optB88-vdW predicts that the tantalum molybdenum sulfide TaMoS$_{4}$ in P1 has a density of states within about 0.4 eV of the Fermi energy of 0.473 states/eV per atom.
HSE06 gives tin replacing gallium ($\mathrm{Sn_{Ga}}$) in a sheet of rhodium gallium selenide RhGaSe$_{3}$ (1-in-4 replacement) (remark: doubtful: a missing or small moment may come from starting with too little spin, or none) a calculated largest gap near E$_{F}$ of 0.753 eV, a cell spin magnetic moment of 0.000 μB and a highest spin moment of any atom of 0.000 μB.
N12 gives NiWO4 in P2/c (remark: not the ground state) a calculated largest gap near E$_{F}$ of 0.542 eV and a calculated energy of the lowest unoccupied state relative to the highest occupied state of 0.542 eV. Measurements on it find a band gap of 2.97 eV (wolframite).
HSE06 predicts that the (100) surface of strontium titanium nitride SrTiN$_{2}$ in P4/nmm (13.5 Å thick film) has a ⟨d$_{NN}$⟩ of 2.048 Å, a film thickness measured between the outermost atomic centers of 11.68 Å and a min. internuclear distance of 1.764 Å.